Computed values

Bismuth at the sulfur position in hexagonal KLiS (space group P63/mmc) (sublattice concentration 1/8) was studied in HSE06, where its theoretical largest eigenvalue gap in the neighborhood of the Fermi level equals 1.498 eV, its theoretical gap between the highest occupied and lowest unoccupied levels equals 0.000 eV, its total spin magnetic moment of the cell equals 1 μB and its maximum site-projected spin moment equals 0.375 μB. A neutral vacancy on the scandium sublattice in orthorhombic ScNiNO (space group Pmmm) (32 atoms/cell) was studied in HSE06 (remark: doubtful: the run may have ended in a false, metastable or unconverged electronic or spin state), where its theoretical largest eigenvalue gap in the neighborhood of the Fermi level equals 1.893 eV, its theoretical gap between the highest occupied and lowest unoccupied levels equals 0.000 eV and its total spin magnetic moment of the cell equals 0.000 μB. Within HSE06, rhombohedral Ba2Rh8SO15 (space group R3m) is found to have a theoretical largest eigenvalue gap in the neighborhood of the Fermi level of 1.998 eV and a theoretical gap between the highest occupied and lowest unoccupied levels of 0.121 eV. Within r2SCAN, aluminum at the platinum position (next to 6 S) in trigonal Sn2Pt2S5Se3 (space group P3m1) (sublattice concentration 1/6) is found to have a theoretical largest eigenvalue gap in the neighborhood of the Fermi level of 0.423 eV and a theoretical gap between the highest occupied and lowest unoccupied levels of 0.000 eV. Within OFR2, B substituting for Si (site 2 of 11) in SnSi15 (space group Pmm2) (1 in 30) is found to have a theoretical largest eigenvalue gap in the neighborhood of the Fermi level of 0.296 eV and a theoretical gap between the highest occupied and lowest unoccupied levels of 0.000 eV. Within rVV10+U+SOC, monoclinic Li4SeO5 (space group C2/c) is found to have a theoretical largest eigenvalue gap in the neighborhood of the Fermi level of 2.687 eV and a theoretical gap between the highest occupied and lowest unoccupied levels of 2.687 eV. monoclinic W3S4Te2 (space group Cm) was studied in HSE06+D3(BJ), where its theoretical largest eigenvalue gap in the neighborhood of the Fermi level equals 1.302 eV and its theoretical gap between the highest occupied and lowest unoccupied levels equals 1.302 eV. Within HSE06, CoTcCl6 (space group P-31m) is found to have a theoretical largest eigenvalue gap in the neighborhood of the Fermi level of 2.612 eV, a theoretical gap between the highest occupied and lowest unoccupied levels of 2.612 eV and a maximum site-projected spin moment of 2.626 μB. Cl substituting for O (5-fold site) in Ba2CuWO6 (space group I4/mmm) (1 in 24) was studied in PBE0 (remark: doubtful), where its theoretical largest eigenvalue gap in the neighborhood of the Fermi level equals 1.711 eV. Within PBEsol, a neutral Cd-on-Te antisite in Cd2HgSTe2 (space group I-4m2) (30-atom cell) is found to have a theoretical largest eigenvalue gap in the neighborhood of the Fermi level of 0.365 eV and a theoretical gap between the highest occupied and lowest unoccupied levels of 0.185 eV. Y3Sc2InN6 (space group C2/m) was studied in r²SCAN+SOC, where its theoretical largest eigenvalue gap in the neighborhood of the Fermi level equals 1.063 eV and its theoretical gap between the highest occupied and lowest unoccupied levels equals 1.063 eV. trigonal BaTlAs (space group P3m1) was studied in HSE06, where its theoretical largest eigenvalue gap in the neighborhood of the Fermi level equals 1.414 eV and its theoretical gap between the highest occupied and lowest unoccupied levels equals 1.414 eV. Within r2SCAN, triclinic Ba4Sr2O5N (space group P1) (middle dopant pair) (remark: doubtful) is found to have a theoretical largest eigenvalue gap in the neighborhood of the Fermi level of 0.653 eV. Within HSE06, gallium at the indium position in orthorhombic InS (indium monosulfide) (space group Pnnm) (sublattice concentration 1/16) is found to have a theoretical largest eigenvalue gap in the neighborhood of the Fermi level of 2.301 eV and a theoretical gap between the highest occupied and lowest unoccupied levels of 2.301 eV. In the lab, undoped InS (orthorhombic, Pnnm) shows a band gap of 2.07 eV (4.2 K). Antimony at the tungsten position (next to 6 Se) in trigonal WMoSeTe3 (space group P3m1) (x_Sb = 12.5%) was studied in TASK, where its theoretical largest eigenvalue gap in the neighborhood of the Fermi level equals 0.328 eV and its theoretical gap between the highest occupied and lowest unoccupied levels equals 0.000 eV. Within r2SCAN, a neutral Cu vacancy in CuTi2O5 (space group C2/c) (32-atom cell) (remark: doubtful) is found to have a theoretical largest eigenvalue gap in the neighborhood of the Fermi level of 1.281 eV.